Simulation summary

[DFT (r2SCAN)] SiC (silicon carbide) (No. 186), O_C at the Si-core 90° Shockley partial in the basal plane, 4H polytype, Burgers vector 1/3⟨1-100⟩, line along ⟨11-20⟩, glide plane (0001), core structure: glide set, with the double-period reconstruction, one defect per 12.3 Å of line (remark: this method missed its lab check in Si): E_b to the dislocation (E_b > 0 attractive), E_F − E_VBM = 0.48 eV = 0.85 eV, E_b to the dislocation (E_b > 0 attractive), E_F − E_VBM = 2.4 eV = 2.20 eV
[rev-vdW-DF2] Sc(CH3NC(CH3)NCH2)(Me-amd) adsorbed on Al/Sc-terminated Al3Sc(111), Me-amd: N,N'-dimethylacetamidinate: closest Sc(ads)–Al(surf) contact = 2.90 Å, shortest Sc-Sc bond length at the adsorbate/surface interface = 3.26 Å, closest C(ads)–Al(surf) contact = 2.22 Å, closest C(ads)–Sc(surf) contact = 2.52 Å, closest N(ads)–Sc(surf) contact = 2.17 Å, maximum Sc-N bond length within the adsorbate = 2.38 Å
[transition-state theory on r²SCAN+rVV10 (no better than guessing on published processes)] bare Ru(0001) versus amorphous HfO2 with 6.7 OH per nm², initial uptake of HfCl4 after the inhibitor 3-hexyne (100 Pa; a layer with a one-molecule gap in each cell wherever it stays), precursor at 10 Pa (remark: this method missed its lab check on sticking probabilities; first steps on ideal surfaces, not a film's selectivity; one patch of a glass that a learned potential made; this approach missed its lab check on selectivity; uptake on HfO2 may be too high; uptake on Ru(0001) is rough): log10[uptake rate on Ru(0001) / uptake rate on HfO2] at 150 °C = -1.1
[HSE06-D3(BJ)//r²SCAN+rVV10] (0001) surface of wurtzite CoO bearing 5.7 bridging OH groups per square nanometre, representing cobalt native oxide, reaction C2H3O2* + H2 → AcOH + H* at a full inhibitor layer of acetic acid (bound by AcOH + OH* → C2H3O2* + H2O; 5.7 per nm²), 1.40 nm² surface unit cell (remark: r2SCAN+rVV10 missed its lab check on layers' densities and losses; a higher saddle may lie on the way; the saddle may be that of another motion; the top comes before the co-reactant splits): activation energy E_a referenced to the adsorbed state = 0.96 eV, saddle-point energy relative to the isolated reactants = 0.86 eV
[r²SCAN+rVV10//rev-vdW-DF2] reaction Al(N(CH3)2)2(acac)* → Al(N(CH3)2)2* + acac* on Al-terminated RuAl(100), acac: acetylacetonate (remark: the same calculation in rev-vdW-DF2 missed its lab check): forward activation barrier from the adsorbed reactant = 1.93 eV, transition-state energy relative to the gas-phase reactant = -1.52 eV
[PBE0-D3(BJ)] gas-phase reaction BCl2Br → BCl2 + Br: d(B-Br) to the leaving ligand in the reactant = 1.898 Å, Σ(Wiberg-Mayer bond orders) to the leaving ligand = 1.22, k_rel (relaxed force constant) of the bond undergoing dissociation = 291 N/m, q_Bader(LG), reactant (LG = leaving group) = -0.56 e, electronic bond dissociation energy without fragment relaxation = 431 kJ mol⁻¹
[r²SCAN+rVV10] Ru(0001) (clean surface), HfCl4 adsorbed on a full inhibitor layer of benzotriazole (bound by benzotriazole → C6H5N3*; 1.9 per nm²), 1.57 nm² surface unit cell (remark: not checked against measurements): energy change on adsorption of the intact molecule (negative if bound) = -2.61 eV
[r²SCAN+rVV10] wurtzite GaN alloyed with Mg and Ti at 8.33% and 8.33% of the cation sites, respectively, (0001) film, ε_xx = ε_yy = +2%, single SQS cell (Ga40Mg4Ti4N48) (remark: not checked against measurements): a-axis lattice constant = 3.268 Å, unit-cell parameter c = 5.109 Å